First-principles data

## TiO2 (anatase, 16 f.u.) with 2 of the Ti sites occupied by Nd and 1 of the O sites vacant, most stable of the configurations tested, unstressed, P1 space group
r2SCAN+rVV10 results
remark: not checked against measurements; the anatase cell is partly reconstructed; functionals give different space groups
maximum atomic displacement of Nd relative to its ideal position: 1.59 Å
maximum atomic displacement of O relative to its ideal position: 1.17 Å

## gaseous P(iPr)3, name: triisopropylphosphine
B2GP-PLYP-D3(BJ)//ωB97X-D3(BJ) results
remark: not checked against measurements
first adiabatic ionization energy: 7.15 eV

## gallium(III) nitride (GaN), Li_Ga, charge -2, C3v symmetry, local vibrational mode: the 4th highest of 7, in a phonon gap
DFT-r2SCAN results
remark: its lab check passed, but had no case like this
harmonic vibrational frequency: 503 1/cm

## an O vacancy near the interface of nitrided SiO2 on 4H-SiC(11-20), 3.4 Å into the amorphous SiO2 from interface 1, at a site bonded to 2 Si
TASK results
remark: one site in one model; shallow levels aren't counted
thermodynamically stable charge state over the entire 4H-SiC band gap: 0.00 e

## (110) MgF2, ligand transfer F* + SiCl3(CH3) → Cl* + SiFCl2(CH3), which hands Cl to a top Mg atom (originally bonded to 5 F), 1.58 nm² slab cell
ωB97M-V//r2SCAN+rVV10 results
remark: not checked against measurements; the ligand ends on another atom
ΔE_rxn from the most strongly bound state found to the separated products: 1.14 eV

## a-GaZnO (Ga:Zn = 2:1), H atom (of a hydroxyl; nearest O at 0.971 and 2.38 Å; its O has Ga at 1.87 Å (which has 4 O), Ga at 2.03 Å (5 O)) at interstitial H (charge -1; as a hydroxyl; nearest metals Ga at 2.4 Å, Ga at 2.6 Å, Ga at 2.8 Å, Ga at 2.9 Å and Ga at 3.1 Å)
DFT-r2SCAN results
remark: such values missed their lab check, which had only other elements; a learned potential made the glass; metals trap two of the electrons
NQCC C_Q for ²H: 0.280 MHz
EFG asymmetry parameter η: 0.06

## aqueous species Pb(C3H4N2)2(H2O)4²⁺, pentagonal pyramidal, singlet, ligand bound by 2 ring N, protonated at ring N ×2; ligand, in any protonation state: pyrazole
ωB97M-V/SMD//B3LYP-D4 with 12 explicit outer waters results
total IAO charge of the explicit outer hydration shell: 0.45 e

## amorphous SiO2 with 4.1 F per nm², etch step (*O)SiF3 + Cl2(g) → *OCl + SiClF3(g) (Cl2 breaking the last Si-O back bond; once the site has reacted with 2 HF), at a site where one Si atom starts bonded to F at 1.56, F at 1.57, F at 1.57, O at 1.60 Å, 1.45 nm² cell
HSE06-D3(BJ)//r2SCAN+rVV10 results
remark: not checked against measurements; a better way to the gas may need less; one patch of a glass that a learned potential made; one site of one small amorphous model; the surface is metastable, as it has a lower form
E_des of the gaseous product: 0.31 eV

## interface of SiO2 on Si0.5Ge0.5(001) (strained to match Si) with a nearby Si dangling bond whose three back bonds go to Ge, O and Si, 0.7 Å into the Si0.5Ge0.5 from interface 2, total charge 0, reaction: Si-H + H′2 → Si-H′ + HH′
r2SCAN + harmonic transition-state theory results
remark: one path at one site in one model; the reactants have a lower arrangement; only H's modes are counted; no tunnelling; the same calculation in HSE06 missed its lab check
H/D KIE for the forward step at 125 °C: 2.9
H/D KIE for the forward step at 400 °C: 2.4

## an In dangling bond (backed by two P and one O) near the interface of Al2O3 on In-terminated InP(001), 0.4 Å into the InP from interface 2, the lower cation-terminated (001) face of InP against Al2O3, total charge 0, reaction: In• + NH3 → In-NH2 + H
r2SCAN + transition-state theory with a kT/h prefactor results
remark: one path at one site in one model; the released atom ends up bonded, not free; not checked against measurements
log10 k_−1 (k_−1 in s⁻¹, reverse step, ZPE-corrected) at 125 °C: 4.1
log10 k_−1 (k_−1 in s⁻¹, reverse step, ZPE-corrected) at 400 °C: 7.9

## first transition state in the aqueous oxidation of the Si-Si bond of SiH(SiH3)(OH)-SiH3 (a cluster model of silicon) by H2O2 with NH3, 3 further explicit waters, etchant at 1 mol/L, its parts already together, multistep oxidation; at this point: Si-O forms and H transfer
B3LYP-D4/C-PCM results
distance between the central Si and the leaving Si: 2.350 Å
magnitude of the imaginary vibrational frequency: 774 1/cm
internuclear distance of the nascent Si–O bond: 2.671 Å
angle between the incoming and leaving groups at the reaction center: 77 degrees

## amorphous In-Ga-Zn oxide (In:Ga:Zn = 5:1:6), In atom (with a share of the trapped electrons; neighbours O at 2.09, 2.09, 2.20 and 2.47 Å; nearest metal Zn at 2.66 Å; 1.92 Å from the defect) at an O vacancy holding one H (charge -1; as H on metal; the missing O was bonded to 2 In and 2 Zn; nearest metals Zn at 1.8 Å, In at 1.9 Å, In at 1.9 Å, Zn at 2.5 Å and Zn at 3.1 Å)
DFT-r2SCAN results
remark: such values missed their lab check, which had only other elements; a learned potential made the glass; the structure isn't a minimum in HSE06; metals trap two of the electrons, and in HSE06 such forms are almost never as stable as charge +1; the sign means little, as η is near 1
quadrupole coupling constant C_Q of ¹¹⁵In: 233 MHz
EFG asymmetry parameter η: 0.86